Calculated properties

* H-terminated 4H-SiC(0001) (one H per surface Si atom), band of the rock of CH3 bonded to Si (mixed with the antisymmetric Si-C stretch of CH3 bonded to Si; the 2nd highest in wavenumber of 3 such; 2 modes per cell) at the reacting site after the step Si-H* + SiMe3(NMe2) → Si-SiMe3* + HNMe2, 1.0 nm² cell: DFT-PBEsol (remark: not checked against measurements; the product may have lower forms; rough, from few k-points) infrared intensity per cell, sum of the two in-plane polarizations 210 km/mol
* Cu (copper) (space group Fm-3m, cubic), freestanding (110) thin film (t = 1.14 nm), 9 atomic layers, with 5.5 Cl atoms/nm² adsorbed in an ordered layer on the top face, 300 K, current along [1-10]: DFT (r2SCAN) (remark: not checked against measurements) G_ball/W 13.4 G₀/nm, conductance per unit cross-section in the ballistic limit 0.910 ×10¹⁵ S/m², specific ballistic conductance (G/A) divided by its bulk value 0.775, conductivity relative to bulk at the same constant relaxation time 0.594, ballistic conductance ratio G/G_clean (same crystallographic direction) 0.778
* phosphorus solute at the Σ11[1-10](113) symmetrical tilt grain boundary in face-centered cubic silver, one solute atom per 0.70 nm²: RPBE (remark: the same calculation in r2SCAN missed its lab check) segregation energy at the preferred site with respect to the substitutional position in bulk Ag (negative = exothermic) -0.06 eV
* Mg in place of one N atom 0.8 Å below the N-terminated ε-TaN(10-11) surface, Mg relaxes off the site: RPBE on rescaled rev-vdW-DF2 geometries (remark: the same calculation in rev-vdW-DF2 missed its lab check on pure metals; reference state: metastable, as a structure with a displaced host atom lies over 1 eV lower) energy change on moving the impurity to this site from an equivalent site 4.8 Å below the surface -8.34 eV
* amorphous In-Ga-Zn oxide (In:Ga:Zn = 3:1:1), O atom (neighbours Zn at 1.89 Å (which has 4 O), In at 2.19 Å (6 O), In at 2.21 Å (5 O), In at 2.27 Å (5 O); 3.0 Å from the defect) at an O vacancy (charge 0; the missing O was bonded to 3 In and 1 Zn; nearest metals In at 2.0 Å, In at 2.1 Å, Zn at 2.5 Å, In at 2.7 Å and Zn at 2.9 Å), 1 eV broadening, energy scale calibrated to ZnO's measured peak: r2SCAN with a full core hole (remark: such values missed their lab check; a learned potential made the glass; it may ionize in a larger cell) E_onset (O K-edge, σ = 0.25 Mb) 531.37 eV, normalized first moment of the O K-edge XAS spectrum over 528–548 eV 537.86 eV, photon energy of the 1st of 2 absorption maxima at the oxygen K edge 533.8 eV, position of the 2nd of 2 oxygen K-edge absorption peaks 538.1 eV
* α-cristobalite SiO2(101) with 4.9 single silanols per nm², loss peak (mostly the O-H stretch of weakly hydrogen-bonded OH bonded to Si) in the infrared difference spectrum (after less before, reacting groups only, field normal to the surface, 20 cm-1 line width) of the step O-SiMe3* + Si2Cl6 → O-Si(SiCl3)Cl2* + SiMe3Cl (earlier: SiMe3(NMe2) binds at O-H and loses NMe2 as HNMe2; SiCl3 = trichlorosilyl), 1.6 nm² cell: r2SCAN+rVV10 (remark: not checked against measurements; the product may have lower forms) infrared (IR) absorption intensity lost per simulation cell, as for one line of the same height 29 km/mol
* HfO2(001) (monoclinic, hydroxylated, bridging OH at 7.6 nm⁻²), intact adsorbed acetic acid, coverage 0.95 per nm²: r2SCAN on r2SCAN+rVV10 geometries (remark: at best metastable, as a reacted form is lower) vacuum level (VL) shift due to the adsorbate, referenced to the adsorbate-free surface -0.57 eV
* gas-phase protolysis PtH(CH3)2Cp + H2 → PtH2(CH3)Cp + CH4: CCSD(T)//ωB97X-D3(BJ) (remark: the same calculation in ωB97M-V missed its lab check on transition metals' reaction enthalpies) ΔH_rxn at 298 K -75.2 kJ mol⁻¹
* bare β-Si3N4 (0001) surface, C atom (in C10H29N5Ta; bonded to 2 H and N, and to Si of the surface) of reacted Ta(NMe2)5 (split into C8H23N4Ta (on N and Si), H (on N) and C2H6N (on Si)), coverage 0.67 per nm²: r2SCAN on r2SCAN+rVV10 geometries (remark: the surface is metastable, as it has a lower form; other products may be lower) C Bader charge (ground state) -0.33 e, C Bader charge (core-hole state, incl. hole charge) -1.00 e, extra electrons in the adsorbate's Bader volumes with the core hole relative to the ground state (overestimate of charge transfer) 0.23
* interstitial-type In defect near the boundary of non-crystalline Al2O3 on non-crystalline InGa3Zn2O8, 1.0 Å into the amorphous Al2O3 from interface 1, bonded to 4 O at charge +3: HISS (remark: one site in one model; shallow levels aren't counted; includes a wider rearrangement of the stack; the defect moves or rebonds away from this site) charge state stable throughout the band gap of amorphous InGa3Zn2O8 3 e
* reaction SiH3N(CH3)2* → N(CH3)2* + SiH3* on Si-terminated C54-TiSi2(111) precovered with 8.8 Si per nm², 1.36 nm² cell: RPBE//rev-vdW-DF2 (remark: the reactant is unbound in this method, so this means little) transition-state energy relative to the adsorbed reactant 0.65 eV
* clean Si(111)-2×2 with adatoms, reaction H2Se(g) → SeH* + H* (dissociative adsorption; SeH goes to the Si adatom and H to the Si rest atom) at an adatom and the nearest rest atom (bare Si and bare Si), 1.54 nm² cell: HSE06-D3(BJ)//r2SCAN+rVV10 (remark: not checked against measurements) ΔE_rxn from the separated reactants to the product -2.56 eV